First-principles data

| compound | space group | system | lab value | theory | remark | result |
|---|---|---|---|---|---|---|
| 2H-S2Sn | P-3m1 | two-dimensional crystal, thickness of 2 layers | S2Sn (P-3m1): electron affinity = 4.16 eV (single crystal, 300 K, slight surface contamination, possible band bending, XPS and IPES) | PBE0@PBE | - | electron affinity 4.82 eV |
| BCo2 | I4/mcm | Pd substituting for Co (PdCo), 25% Pd doping | - | DFT-PBEsol | - | lattice constant a 5.063 Å; lattice constant c 4.330 Å; mean distance from the doped site to its 15 nearest neighbours 2.518 Å; change in volume per atom 10.17 % |
| γ-Ni(111) | - | slab thickness = 14.0 Å | Ni (Fm-3m): mean surface energy = 2.385 J/m² (high temperature, printed temperature unit doubtful) | WC | doubtful: it includes the strain energy of another functional's geometry | surface energy 2.29 J/m² |
| CIn2O | R3m | - | - | DFT-PBE | - | lattice constant a 3.677 Å; lattice constant c 17.55 Å |
| TaNb3Ru4 | Cmmm | (010) surface, 18.0 Å film | - | DFT-PBE | - | work function 4.37 eV |
| GeSiO4 | P2/c | (001) surface, 7.0 Å film | - | DFT-PBEsol | doubtful: it includes the strain energy of another functional's geometry | surface energy 2.11 J/m² |
| SnGePCl | Pmn21 | sheet, 1 layer | - | DFT (LDA) | - | electron affinity 4.51 eV |
| MnFeNi | P3m1 | (11-20) surface, 3.6 Å film | - | DFT-PBEsol | doubtful | surface energy 2.82 J/m² |